First-principles data

r2SCAN meta-GGA predicts that IrCuZn2 (space group P4/mmm, No. 123) has a Fermi-level density of states g(EF) in the presence of SOC of 0.25 per eV per atom and an E_coh with spin-orbit coupling of 3.53 eV per atom. r2SCAN meta-GGA gives Na3Rh(NO2)6 (space group R-3m) a C11 of 59.3 GPa, a C12 of 30.3 GPa, a C13 of 23.5 GPa, a C33 of 61.3 GPa, a C44 of 23.7 GPa and a C14 of 6.1 GPa. r2SCAN meta-GGA gives Y2BiPaO8 (space group P2/m, No. 10) a 6d-projected electron count per Pa site in the occupied bands of 1.5, a VBM-referenced center of mass of the occupied Pa 6d partial DOS of -3.26 eV, a 5f-projected electron count per Pa site in the occupied bands of 1.5, a VBM-referenced center of mass of the occupied Pa 5f partial DOS of -1.62 eV, a 2p-projected electron count per O site in the occupied bands of 4.8 and a VBM-referenced center of mass of the occupied O 2p partial DOS of -2.01 eV. r2SCAN meta-GGA predicts that LaMgAu4Sn2 (space group R-3m) has a first-neighbor distance r(Mg–Au) of 2.80 Å, a first-neighbor distance r(Au–Sn) of 2.81 Å and a first-neighbor distance r(La–Au) of 3.20 Å. r²SCAN+rVV10 gives C8H20NiO8 (space group P-1) a 2p-projected electron count per O site in the occupied bands of 4.9 and a VBM-referenced center of mass of the occupied O 2p partial DOS of -4.29 eV. r2SCAN meta-GGA predicts that BaRhZn4 (space group Pmma) has a bulk resistivity times mean free path along the axis where the product is largest of 26.2 ×10⁻¹⁶ Ω m². r²SCAN+rVV10 gives C14H15Cl2NS (space group P-1, No. 2) a ratio of bulk to shear moduli (K/G) of 2.08, a compressional wave velocity of 3.65 km/s, a transverse wave speed cT of 1.97 km/s, a mean sound velocity vm of 2.20 km/s, a TD of 302 K and a minimum lattice thermal conductivity of 0.89 W/m·K. r²SCAN+rVV10 predicts that In3SnBi (space group C2/m) has a cell volume per atom of 28.1 Å3/atom. r2SCAN meta-GGA predicts that Y2Ni4GeAs3 (space group P-4m2, No. 115) has a partial DOS of Y 4d states at EF per eV and Y atom of 0.39, a partial DOS of Ni 3d states at EF per eV and Ni atom of 0.54, a partial DOS of Ge 4s states at EF per eV and Ge atom of 0.10, a partial DOS of Ge 4p states at EF per eV and Ge atom of 0.24, a partial DOS of As 4s states at EF per eV and As atom of 0.044 and a partial DOS of As 4p states at EF per eV and As atom of 0.28. r2SCAN meta-GGA predicts that CrRe2Se4 (space group P1) has a first-neighbor distance r(Cr–Se) of 2.44 Å and a first-neighbor distance r(Re–Se) of 2.46 Å. r²SCAN+rVV10 gives La4BiNS2 (space group Cmcm, No. 63) a Fermi-level density of states g(EF) in the presence of SOC of 0.46 per eV per atom. r²SCAN+U predicts that NpSnCl6 (space group R-3, No. 148) has a Np atomic magnetic moment μ(Np) of 2.89 Bohr magnetons.